Ge(100)-(2×1) with one OH and one H coadsorbed on each dimer in a non-alternating arrangement along the row, Si atom (in ClH2Si; bonded to 2 H and Cl, and to O of the surface) of the adsorbed product of the step O-H* + SiH2Cl2 → O-SiH2Cl* + HCl, surface coverage 0.78 nm⁻²; r2SCAN+rVV10 (remark: the product may have lower forms); length of the shortest silicon–hydrogen bond: 1.47 Å; length of the longest silicon–hydrogen bond: 1.48 Å; d_Si-Cl: 2.09 Å; adsorbate–surface Si–O bond length: 1.61 Å; vertical offset Δz from the highest non-H atom of the pre-adsorption surface: 0.7 Å